At the PBEsol level, tetragonal NaZn2Al2 (space group I4/mmm, No. 139) shows a lowest optical phonon at the zone centre (negative if imaginary) of 102.1 cm⁻¹.
At the revPBE level, trigonal GaAlNAs (space group P3m1, No. 156) shows a lowest optical phonon at the zone centre (negative if imaginary) of 81.61 cm⁻¹.
At the MACE-MPA-0 (machine-learned potential) level, orthorhombic HfTaSi2 (space group Pmmn, No. 59) shows a lowest optical phonon at the zone centre (negative if imaginary) of -48.54 cm⁻¹.
According to PET-MAD-S 1.6 (machine-learned potential), Cd8S3Se5 (space group C2/m) has a lowest optical phonon at the zone centre (negative if imaginary) of 40.35 cm⁻¹.
At the PBEsol level, tetragonal Ba4Zr3SnO12 (space group P4/mmm, No. 123) ((001)-plane biaxial strain: +2%, cell clamped out of plane) shows a lowest optical phonon at the zone centre (negative if imaginary) of 50.19 cm⁻¹.
At the rVV10 level, trigonal B2NP (space group P-3m1, No. 164) shows a lowest optical phonon at the zone centre (negative if imaginary) of -671.7 cm⁻¹.
According to r²SCAN, B2 TiRu (space group Pm-3m, No. 221) (+2.4% uniaxial strain parallel to [110]) has a lowest optical phonon at the zone centre (negative if imaginary) of 215.6 cm⁻¹.
At the SevenNet-l3i5 (machine-learned potential) level, monoclinic Sn2Si2SO7 (space group Cm, No. 8) shows a lowest optical phonon at the zone centre (negative if imaginary) of 71.66 cm⁻¹.
At the MACE-MPA-0 (machine-learned potential) level, LiAsO3 (space group R-3c) shows a lowest optical phonon at the zone centre (negative if imaginary) of 46.38 cm⁻¹.
According to PBE, a free-standing 2D crystal of ZnPbO2 has a lowest optical phonon at the zone centre (negative if imaginary) of 129.7 cm⁻¹.
According to SevenNet-0 (machine-learned potential), In5P2As3 (space group R3m) has a lowest optical phonon at the zone centre (negative if imaginary) of 30.91 cm⁻¹.
According to PET-OMat-S (machine-learned potential), HfSiO4 (space group Cmmm) (+0.75% uniaxial strain along [001]) has a lowest optical phonon at the zone centre (negative if imaginary) of 141.2 cm⁻¹.
According to PBE, WMoN2 (space group P-3m1) has a lowest optical phonon at the zone centre (negative if imaginary) of 132.3 cm⁻¹.
At the PBE level, 4H-Ge shows a lowest optical phonon at the zone centre (negative if imaginary) of 47.66 cm⁻¹.
According to PBEsol, tetragonal LiInO2 (space group I41/amd, No. 141) ((001)-plane biaxial strain: +2.4%, cell clamped out of plane) has a lowest optical phonon at the zone centre (negative if imaginary) of 125.2 cm⁻¹, a mean electronic relative permittivity of 4.539, a long-wavelength refractive index (mean over directions) of 2.130 and a birefringence (extraordinary less ordinary index) of -0.017.
According to PET-OMat-S (machine-learned potential), cubic SnSe2 (space group Fd-3m, No. 227) (fixed SnS2 cell) has a lowest optical phonon at the zone centre (negative if imaginary) of 39.44 cm⁻¹.
At the PBE+D3(BJ) level, monoclinic SnSSe (space group P2/m, No. 10) (+2% uniaxial strain parallel to [001]) shows a lowest optical phonon at the zone centre (negative if imaginary) of 63.72 cm⁻¹.
According to r²SCAN, hexagonal TiGe (space group P63/mmc, No. 194) has a lowest optical phonon at the zone centre (negative if imaginary) of 160.6 cm⁻¹.
According to PET-MAD-S 1.6 (machine-learned potential), rock-salt PbSe (+1% (001) biaxial strain) has a lowest optical phonon at the zone centre (negative if imaginary) of 32.87 cm⁻¹.
At the WC level, trigonal ordered AlAs0.5Sb0.5 (space group P3m1, No. 156) shows a lowest optical phonon at the zone centre (negative if imaginary) of 53.74 cm⁻¹.
According to PBE, orthorhombic B4PAs2Sb (space group Pmm2, No. 25) has a lowest optical phonon at the zone centre (negative if imaginary) of 136.0 cm⁻¹.
According to PBE+D3(BJ), trigonal ordered In0.75Ga0.25Se (space group P3m1, No. 156) has a lowest optical phonon at the zone centre (negative if imaginary) of 18.56 cm⁻¹.
According to MACE-MPA-0 (machine-learned potential), Hf2ZrGe3N8 (space group P1) has a lowest optical phonon at the zone centre (negative if imaginary) of 70.57 cm⁻¹.
At the rigid-ion Morse (force field) level, tetragonal BaTiO3 (space group P4mm, No. 99) ((100)-plane biaxial strain: +2.4%, cell clamped out of plane) (remark: doubtful) shows a lowest optical phonon at the zone centre (negative if imaginary) of 177.1 cm⁻¹.
According to AM05, AuAg3In3Ga (space group Amm2) has a lowest optical phonon at the zone centre (negative if imaginary) of 44.39 cm⁻¹.
At the PBE level, orthorhombic ordered Ge0.25Si0.75O2 (space group Cmmm, No. 65) shows a lowest optical phonon at the zone centre (negative if imaginary) of 203.5 cm⁻¹.
At the MACE-MPA-0 (machine-learned potential) level, monoclinic NiPdMn2Co4O8 (space group C2/m, No. 12) shows a lowest optical phonon at the zone centre (negative if imaginary) of -51.51 cm⁻¹.
At the PET-OMat-S (machine-learned potential) level, rhombohedral Sc2O3 (space group R-3c, No. 167) (-1% uniaxial strain parallel to [1-100]) shows a lowest optical phonon at the zone centre (negative if imaginary) of 190.1 cm⁻¹.
According to PBEsol, trigonal ordered Mg0.5Zn0.5Se (space group P3m1, No. 156) ((0001)-plane biaxial strain: +1.6%, cell clamped out of plane) has a lowest optical phonon at the zone centre (negative if imaginary) of 52.74 cm⁻¹ and a mean electronic relative permittivity of 6.024.
According to MACE-MPA-0 (machine-learned potential), orthorhombic TaNb2P3 (space group Cmmm, No. 65) has a lowest optical phonon at the zone centre (negative if imaginary) of -70.13 cm⁻¹.
According to RPBE+D3, Ga2SeS (space group P-3m1) has a lowest optical phonon at the zone centre (negative if imaginary) of 22.12 cm⁻¹.
At the vdW-DF-C09 level, D022 TaAl3 (space group I4/mmm) shows a lowest optical phonon at the zone centre (negative if imaginary) of 163.5 cm⁻¹.